Calculations on orthorhombic ordered Sr2InCu3Sn1.5Ge2.5 (Fmm2) with PET-MAD-S 1.6 (machine-learned potential) yield a polycrystalline shear modulus in the Voigt-Reuss-Hill approximation of 38.07 GPa, a Hill Young's modulus EH of 96.46 GPa, a Poisson's ratio (Hill) of 0.267, a polycrystalline P-wave velocity of 4.248 km s⁻¹, a polycrystalline transverse sound velocity of 2.396 km s⁻¹ and a Debye temperature ΘD from the average sound velocity of 287.4 K.
With SevenNet-l3i5+D3(BJ) (machine-learned potential), we obtain for tetragonal sodium lanthanum tin oxide NaLaSn2O6 (P4/mmm) a polycrystalline shear modulus in the Voigt-Reuss-Hill approximation of 77.21 GPa, a Hill Young's modulus EH of 199.0 GPa, a c11 of 290.9 GPa, a c12 of 76.06 GPa, a c13 of 97.36 GPa and a c33 of 289.1 GPa.
With PET-OMat-S (machine-learned potential), we obtain for rhombohedral magnesium lanthanum niobium oxide MgLa2NbO6 (R-3) a polycrystalline shear modulus in the Voigt-Reuss-Hill approximation of 64.95 GPa, a Hill Young's modulus EH of 169.8 GPa, a c11 of 267.2 GPa, a c12 of 127.5 GPa, a c13 of 84.91 GPa and a c33 of 212.0 GPa.
Calculations on orthorhombic hafnium titanium phosphide HfTi2P4 (Immm) with MACE-MPA-0 (machine-learned potential) yield a polycrystalline shear modulus in the Voigt-Reuss-Hill approximation of 49.42 GPa, a Hill Young's modulus EH of 132.4 GPa, a Poisson's ratio (Hill) of 0.340, a polycrystalline P-wave velocity of 5.769 km s⁻¹, a polycrystalline transverse sound velocity of 2.841 km s⁻¹ and a Debye temperature ΘD from the average sound velocity of 381.5 K.
With rVV10, we obtain for monoclinic tin oxide Sn3O4 (P2_1/c) a polycrystalline shear modulus in the Voigt-Reuss-Hill approximation of 27.96 GPa, a Hill Young's modulus EH of 68.02 GPa and a Poisson's ratio (Hill) of 0.216.
With PET-MAD-S 1.6 (machine-learned potential), we obtain for orthorhombic RbAu2PSe4 (I222) a polycrystalline shear modulus in the Voigt-Reuss-Hill approximation of 7.50 GPa, a Hill Young's modulus EH of 19.62 GPa, a Poisson's ratio (Hill) of 0.308, a polycrystalline P-wave velocity of 2.149 km s⁻¹, a polycrystalline transverse sound velocity of 1.131 km s⁻¹ and a Debye temperature ΘD from the average sound velocity of 122.2 K.
With rigid-ion Morse (force field), we obtain for SrZrTi2O7 (C2) a polycrystalline shear modulus in the Voigt-Reuss-Hill approximation of 34.87 GPa, a Hill Young's modulus EH of 95.24 GPa, a Poisson's ratio (Hill) of 0.366, a polycrystalline P-wave velocity of 6.485 km s⁻¹, a polycrystalline transverse sound velocity of 2.984 km s⁻¹ and a Debye temperature ΘD from the average sound velocity of 406.8 K.
Calculations on orthorhombic Ca-Pd-Sn compound CaPdSn2 (Pnma) with PET-OMAD-S (machine-learned potential) yield a polycrystalline shear modulus in the Voigt-Reuss-Hill approximation of 21.66 GPa, a Hill Young's modulus EH of 58.57 GPa, a Poisson's ratio (Hill) of 0.352, a polycrystalline P-wave velocity of 3.676 km s⁻¹, a polycrystalline transverse sound velocity of 1.757 km s⁻¹ and a Debye temperature ΘD from the average sound velocity of 207.7 K.